r²SCAN run on Hf2FeCo (space group P4/mmm, #123) finished: sizes of spin moments (with spin-orbit coupling, Hf) = 0.27 μB, sizes of spin moments (with spin-orbit coupling, Fe) = 1.20 μB, sizes of spin moments (with spin-orbit coupling, Co) = 1.28 μB, net spin moment (with spin-orbit coupling) = 1.20 μB per formula unit
r²SCAN run on CoAuTe2 (space group R-3m, #166) finished: mean Bader charge (Co) = 0.20 e, mean Bader charge (Au) = -0.17 e, mean Bader charge (Te) = -0.01 e
r²SCAN run on WFe4Al5 (space group P4/mmm) finished: computed band gap with spin-orbit coupling = 0.00 eV
r2SCAN+U run on BaCo(PO4)2 (space group R-3, #148) finished: energy of formation = -2.3 eV per atom
r²SCAN run on CaMgAu (space group I4/mmm) finished: energy of formation = -0.6 eV per atom
r2SCAN+rVV10 shifted to the HSE06 gap run on GeNTe (space group C2/m, #12) finished: onset of direct absorption at 10 per μm = 0.87 eV, efficiency of an ideal solar cell 0.5 μm thick by direct absorption = 23.1 %
r²SCAN run on La5Ag2Sb (space group I4/mcm) finished: electrons per atom (filled shells, La 5d) = 2.3, band centre from the Fermi level (filled shells, La 5d) = -1.37 eV, electrons per atom (filled shells, La 4f) = 0.1, band centre from the Fermi level (filled shells, La 4f) = -1.25 eV, electrons per atom (filled shells, Ag 4d) = 9.7, band centre from the Fermi level (filled shells, Ag 4d) = -5.14 eV
r²SCAN run on Na2LiGaP2 (space group Ibam, #72) finished: distance to the next valence band = 0.08 eV
r²SCAN run on CaPdAu2 (space group R-3m, #166) finished: interband ε2 (3 eV) = 8.6, interband ε2 (5 eV) = 4.6
r²SCAN run on TlCuCl2F (space group I4/mcm, #140) finished: computed least direct gap = 0.89 eV, computed band gap with spin-orbit coupling = 0.63 eV
r2SCAN+rVV10 run on Ba2RuAgN (space group P4/mmm, #123) finished: shear modulus = 30.4 GPa, Young's modulus = 78.8 GPa, Poisson ratio = 0.30, density = 6.62 g/cm³, hydrostatic bulk modulus = 58.0 GPa, universal anisotropy index = 3.4
r2SCAN+rVV10 run on RbGd2Ag3Te5 (space group Cmcm, #63) finished: electron density of states mass = 1.4 m_e, effective density of conduction states at 300 K = 4.3e+19 per cm³, distance to the next conduction band of its spin = 0.00 eV, hole mass = 0.43 m_e, hole density of states mass = 0.58 m_e, effective density of valence states at 300 K = 1.1e+19 per cm³